{"compound": "gas-phase ligand-exchange reaction Al(CH₃)₂Cl + AlI₃ → Al(CH₃)₂I + AlClI₂", "method": "collision-limit rate theory on r²SCAN-D4//ωB97X-D3(BJ)", "remark": "not checked against measurements; no saddle was found, and the real rate may be far lower", "base-10 logarithm of an upper limit to the limiting high-pressure rate constant k∞ in cm³ molecule⁻¹ s⁻¹ at 100 °C": -9.8, "base-10 logarithm of an upper limit to the limiting high-pressure rate constant k∞ in cm³ molecule⁻¹ s⁻¹ at 200 °C": -9.7, "base-10 logarithm of an upper limit to the limiting high-pressure rate constant k∞ in cm³ molecule⁻¹ s⁻¹ at 300 °C": -9.7, "base-10 logarithm of an upper limit to the limiting high-pressure rate constant k∞ in cm³ molecule⁻¹ s⁻¹ at 400 °C": -9.6}
{"compound": "gaseous AlF3", "system": "name: aluminium trifluoride", "method": "ωB97M-V//ωB97X-D3(BJ)", "energy of the relaxed cation relative to the cation at the neutral geometry [eV]": -0.66, "energy change of the anion on relaxation from the neutral geometry [eV]": -0.67}
{"compound": "gas-phase dissociative ionization e⁻ + Hf(OiPr)3 → Hf(OiPr)2 + OiPr⁺ (rearranged) + 2 e⁻", "method": "r²SCAN-D4//ωB97X-D3(BJ)", "remark": "not checked against measurements", "0 K thermochemical threshold energy [eV]": 10.95}
{"compound": "InGaZnO₄", "space_group": "#10", "system": "N substitutional on O, ordered cations, at the O site with nearest neighbours 2 Ga + 2 Zn (d_avg = 1.99 Å), spin moment 2 μB in the +3 charge state and 1 μB in the +2 charge state", "method": "HSE06 + one-dimensional multiphonon theory", "remark": "one charge is never the lowest (negative U); the spin is unsure; an unsure charge correction; the repulsion is overstated; such values missed their lab check badly, and real capture can be far faster", "direct multiphonon hole capture cross-section at room temperature, charge state +2 [cm²]": 4.5e-22, "direct multiphonon hole capture cross-section at 150 K, charge state +2 [cm²]": 7e-24, "direct multiphonon hole capture cross-section at 450 K, charge state +2 [cm²]": 3.1e-21, "direct multiphonon hole capture coefficient at room temperature for the defect in charge state +2 [cm³/s]": 3.7e-15, "local Arrhenius activation energy of the cross-section for capturing a hole at charge +2, near 300 K [eV]": 0.13}
{"compound": "In-Ga-Zn oxide (amorphous, 4:2:3 metal atomic ratio)", "system": "In atom (bonded to 5 O; to 4 O without the defect; 2.92 Å from the defect) at interstitial H (charge -1; as a hydroxyl; nearest metals Zn at 2.5 Å, Zn at 2.5 Å, In at 2.6 Å, In at 2.9 Å and In at 3.0 Å)", "method": "LAK on r²SCAN geometries", "remark": "such values missed their lab check, which had only other elements; a learned potential made the glass; it may ionize in a larger cell; metals trap two of the electrons, and in HSE06 such forms are almost never as stable as charge +1", "indium-115 quadrupolar coupling C_Q [MHz]": 93}
{"compound": "Si-Si bond cleavage in Si(SiH₃)F₂-SiH₃ (a cluster model of silicon) by HF₂⁻ in aqueous solution", "system": "3 extra explicit H2O, [etchant] = 1 M, associative pathway", "method": "PBE0-D3(BJ)/SMD//B3LYP-D4", "remark": "this method missed its lab check", "free energy of activation ΔG_act (25 °C, max. rise from reactants or any prior minimum) [kJ/mol]": 68.1, "common logarithm of the transition-state theory (TST) rate per bond per second in 1 molar etchant at 25 °C": 0.9}
{"compound": "gas-phase reaction Hf(CH3)2Cp2 + SiF(OH)(OSiH3)2 → Hf(OSiF(OSiH3)2)(CH3)2Cp + CpH", "system": "second reactant: a molecular model of a silanol beside a fluoride; surface modeled: silica", "method": "ωB97X-D3(BJ)", "H–C internuclear separation for the new bond in the second-listed product [Å]": 1.11, "Mayer bond order of the new H-C bond in the second product": 0.92}
{"compound": "hydrogenated amorphous silicon carbonitride (SiCN:H) with 21% H (modelled as Si46N32C26H28)", "system": "one H2 molecule, at one cell's lowest site, centred 2.42 Å from the nearest atom of the undisturbed glass, closest contact H to H 2.38 Å", "method": "rev-vdW-DF2 on r²SCAN+rVV10 geometries", "remark": "not checked against measurements; the glass is a bond-switching model; for the intact gas, which may also react with the glass", "energy of solution from the gas phase (negative if energetically favourable) [eV]": -0.17}
{"compound": "the reaction cyclo[CH2CH2CH2CH2CH]* → cyclo[CH2CH2CH2CHCH]* + H* on Si-terminated NbSi2(10-12)", "method": "harmonic transition-state theory on optB88-vdW//rev-vdW-DF2", "remark": "the same calculation in rev-vdW-DF2 missed its lab check on barriers", "log10(k1/s⁻¹), forward step, T = 200 °C": 1.9, "log10(k1/s⁻¹), forward step, T = 300 °C": 3.8, "log10(k1/s⁻¹), forward step, T = 400 °C": 5.2, "log10 kb (s⁻¹ per site, unit coverages) at 300 °C": 4.9}
{"compound": "dissociative electron attachment to gas-phase CoOCl₂ yielding Cl⁻ and CoOCl", "method": "PBE0-D3(BJ)//ωB97X-D3(BJ)", "remark": "not checked against measurements; the double hybrid and the other functionals disagree", "0 K thermochemical threshold energy [eV]": -1.76}
{"compound": "polar orthorhombic Hf₀.₅Zr₀.₅O₂ (space group 29) with a cation-site Ti fraction of 6.25%", "system": "biaxially strained (-2%) (111) film, single Hf₁₅Zr₁₅Ti₂O₆₄ SQS, coherent polarization reversal through the tetragonal structure", "method": "r²SCAN+rVV10", "mean anion displacement between the two polarization states, relative to the cations [Å]": 0.597, "effective charge per anion over the polarisation reversal path [e]": -1.97}
{"compound": "Ru", "space_group": "#194", "system": "S on Ru's site at the I2 stacking fault on (0001)", "method": "r2SCAN", "remark": "not checked against measurements; a lower structure may be missing", "segregation energy at the site closest to the fault plane (negative = bound) [eV]": -0.650}
{"compound": "otherwise H-covered Si(110)", "system": "band of the Si-H stretch of SiH bonded to three Si (2 modes per cell) at the reacting site after the step Cl* + H* → HCl(g) (at two bonded surface atoms (Si-Cl and Ge-H)), 1.3 nm² cell", "method": "r²SCAN+rVV10", "remark": "not checked against measurements; this method's intensities are noisy on Si and Ge, and weak ones by twofold or more; the product may have lower forms", "surface-normal component of the infrared intensity per cell [km/mol]": 27}
{"compound": "amorphous Si₃N₄ (NH₂: 4.3 nm⁻², NH: 4.3 nm⁻²)", "system": "surface N atom (bonded to H and Si, and to C of the adsorbate; 0.4 Å below the adsorbate-free surface's top heavy atom) beside reacted MeCHO (inserted into a surface Si-N bond), coverage = 0.86/nm2", "method": "r²SCAN ΔSCF on r²SCAN+rVV10 geometries", "remark": "its lab check passed, but had no case like this; one small patch, and a learned potential made the glass; the surface is metastable, as it has a lower form; other products may be lower", "N 1s binding energy (referenced to the vacuum level of the adsorbate-free surface, calibrated to one measured line) [eV]": 402.12, "N 1s core-level shift with respect to the substrate line [eV]": 1.10, "initial-state contribution to the N 1s core-level shift relative to the substrate peak [eV]": 0.49, "final-state relaxation term in BE(N 1s) − BE(substrate N 1s) [eV]": 0.61}
{"compound": "H_i defect in amorphous In-Ga-Zn oxide, cation ratio In:Ga:Zn = 1:2:1", "system": "charge state +1, H forms a hydroxyl on an O with one Zn (2.01 Å) and two In neighbours (2.23, 2.34 Å), nearest other O 1.68 Å from H", "method": "r2SCAN", "remark": "a learned potential made the glass; this method's wavenumbers just missed their lab check", "harmonic O–H stretch wavenumber [cm⁻¹]": 3094, "bond length d(O-H) [Å]": 0.997, "Bader charge on H [e]": 0.61}
{"compound": "Na2HgPb", "space_group": "Cmcm", "system": "r2SCAN structure, axes c < b < a", "method": "PBEsol", "areal ballistic conductance for transport normal to the (001) plane [×10¹⁵ S/m²]": 0.228, "areal ballistic conductance for transport normal to the (100) plane [×10¹⁵ S/m²]": 0.0779, "areal ballistic conductance for transport normal to the (010) plane [×10¹⁵ S/m²]": 0.222, "areal ballistic conductance for transport normal to the (110) plane [×10¹⁵ S/m²]": 0.186, "areal ballistic conductance for transport normal to the (101) plane [×10¹⁵ S/m²]": 0.201, "areal ballistic conductance for transport normal to the (011) plane [×10¹⁵ S/m²]": 0.212}
{"compound": "gas-phase reaction Ge(NEt2)2 → Ge(NEt2) + NEt2", "method": "ωB97M-V//PBE0-D3(BJ)", "remark": "not checked against measurements", "BDE at 298 K [kJ/mol]": 274.3, "ΔG_rxn at 298 K and 1 bar [kJ/mol]": 215, "ΔG_rxn at 500 K and 1 bar [kJ/mol]": 173, "ΔG_rxn at 700 K and 1 bar [kJ/mol]": 132}
{"compound": "the gas-phase reaction InCl2(OEt) → InCl(OEt) + Cl", "method": "a collision-limit estimate on ωB97M(2)//PBE0-D3(BJ)", "remark": "not checked against measurements", "log₁₀ of the upper-bound high-pressure-limit rate coefficient in s⁻¹ at 200 °C": -23.3, "log₁₀ of the upper-bound high-pressure-limit rate coefficient in s⁻¹ at 300 °C": -16.3, "log₁₀ of the upper-bound high-pressure-limit rate coefficient in s⁻¹ at 400 °C": -11.4}
{"compound": "gas-phase reaction Al(N(CH3)2)(CH3)2 → Al(N(CH3)2)(CH3) + CH3", "method": "rev-vdW-DF2//PBE0-D3(BJ)", "remark": "not checked against measurements", "molar reaction enthalpy at 298 K [kJ/mol]": 331.3}
{"compound": "bare Cu(111) slab", "system": "reaction Ru(EtCp)2 → C14H17Ru* + H* (by C-H scission; Ru(EtCp)2 = bis(ethylcyclopentadienyl)ruthenium) at a full inhibitor layer of pyridine (bound by pyridine → C5H4N* + ½ H2; 4.7 per nm²), less one molecule per cell,, slab cell with a surface area of 1.48 nm²", "method": "optB88-vdW//r²SCAN+rVV10", "remark": "not checked against measurements; an unconfirmed saddle", "transition-state energy relative to the separated reactants [eV]": 1.14, "ETS − EIS, with the adsorbed state as initial state (IS) [eV]": 2.26, "change in transition-state energy due to the inhibitor (inhibited − uninhibited, most favorable site on each) [eV]": 0.96}
{"compound": "P6_3mc ZnO with a substitutional F_O concentration of 5.9×10²⁰ cm⁻³ (1.39% of O sites)", "system": "neutral dopants on a regular lattice, r2SCAN cell of the dopant-free crystal, SOC off", "method": "TASK on r²SCAN geometries", "remark": "the same calculation in HSE06 missed its lab check", "free-carrier optical mass for light polarised along c (rigid-band host, equal electron concentration) [mₑ]": 0.386, "in-plane (⊥ c) electron optical mass for the rigid-band host at equal carrier concentration [mₑ]": 0.404}
{"compound": "entrance-channel complex of the gas-phase HfCl₄ + CH₃OH → Hf(CH₃O)Cl₃ + HCl protolysis", "system": "multiplicity = 1", "method": "PBE0-D3(BJ)//ωB97X-D3(BJ)", "remark": "not checked against measurements", "H(298 K) − ΣH(free reactants, 298 K) [kJ/mol]": -75.5}
{"compound": "gas-phase ligand-exchange reaction MoO₂F₂ + SiH₂Cl₂ → MoO₂ClF + SiH₂ClF", "method": "ωB97X-D3(BJ)", "activation entropy at 298 K and 1 bar relative to the separated reactants on the singlet surface [J/(mol K)]": -170.7, "ΔZPVE from the separated reactants to the singlet TS [kJ/mol]": 3.5}
{"compound": "bare W(110)", "system": "reaction W-[C2H6Si]* + HfCl4 → W-HfCl3* + [C2H6Si]Cl* at a full inhibitor layer of dichlorodimethylsilane (bound by SiMe2Cl2 → SiC2H6* + 2 Cl*; 2.0 per nm²), 1.48 nm² cell", "method": "optB88-vdW//r²SCAN+rVV10", "remark": "not checked against measurements; from a constrained structure, not a true saddle", "transition-state energy relative to the separated reactants [eV]": 1.32, "ETS − EIS, with the adsorbed state as initial state (IS) [eV]": 2.47}
{"compound": "the gas-phase reaction TaCl5(AsH3) → TaCl5 + AsH3", "method": "PBE0-D3(BJ)", "reactant Ta-As distance to the leaving group [Å]": 2.816, "Σ(Wiberg-Mayer bond orders) to the leaving ligand": 0.41, "relaxed force constant of the breaking bond [N/m]": 66, "atoms-in-molecules (AIM) charge on the leaving ligand in the reactant [e]": 0.17, "De (frozen fragment geometries) [kJ/mol]": 93}
{"compound": "W/o-Hf₀.₅Zr₀.₅O₂/W stack in short circuit ((001)-oriented Pca2_1 film, (110)-oriented metal)", "system": "monodomain layer 8 cation planes thick, ordered cation sublattice, abrupt junctions, bcc W strained to be commensurate with the layer, P measured from cubic fluorite, H-rich upper interface (1/2 extra per outermost cation), polarized away from it", "method": "RPBE on r²SCAN+rVV10 geometries", "remark": "not checked against measurements; includes any change in the interface's reconstruction", "energy change from the stoichiometric interface (relative to H2 at 0 K, uncorrected) [eV per H added]": -0.20}
{"compound": "interstitial Li in a-C:H (36 at.% H)", "system": "q = 0, ensemble mean over amorphous models, lowest-energy site in each", "method": "PBEsol on r²SCAN geometries", "remark": "not checked against measurements; the glass is a bond-switching model; charge or spin leaves the guest in some cells", "insertion energy relative to bulk Li [eV]": -0.07, "solution energy with a gas-phase Li atom as reference [eV]": -1.75}
{"compound": "an isolated pair of neutral Br and Tl atoms", "system": "lowest electronic state found, relative to the separate atoms", "method": "scalar-relativistic ωB97M-V", "remark": "not checked against measurements", "interaction energy at a separation of 0.8 Å [eV]": 639.1, "interaction energy at a separation of 0.9 Å [eV]": 393.5, "interaction energy at a separation of 1 Å [eV]": 245.4}
{"compound": "clean α-Al₂O₃(0001) surface", "system": "ordered monolayer of the sulfonic acid C12H26O3S (R-SO3H → RSO3* + H*, R = dodecyl, H* on a surface anion), 2.56 molecules/nm², 1 per cell", "method": "r²SCAN+rVV10 on rev-vdW-DF2 geometries", "remark": "this kind of calculation missed its lab check; such changes were mostly too negative", "coating-induced vacuum level shift without band bending [eV]": -0.24}
{"compound": "normal spinel MgAl₂O₄", "system": "H substitutional on O, μi = μi(pure element) for every species", "method": "rev-vdW-DF2 with HSE06 band edges", "remark": "not checked against measurements", "formation energy ΔEf with the Fermi level at the center of the bandgap [eV]": 4.90, "equilibrium charge state for a mid-gap Fermi level [e]": 1}
{"compound": "SiMe3(NMe2) adsorbed on bare TiN(111), ending in Ti", "system": "coverage 1.08 per nm², reacted: split into SiC4H10N (on Ti), 2 × H (on Ti) and CH3 (on Ti), 1 Si-C and 2 C-H bonds opened", "method": "rev-vdW-DF2", "remark": "the same calculation in r2SCAN+rVV10 missed its lab check; other products may be lower", "reactive adsorption energy from the gas (negative if exothermic) [eV]": -4.97}
{"compound": "gaseous GaMe(nPr)", "system": "name: methyl(propyl)gallium", "method": "ωB97M-V//ωB97X-D3(BJ)", "rms radius of the anion orbital holding the extra electron after geometry relaxation [Å]": 2.2}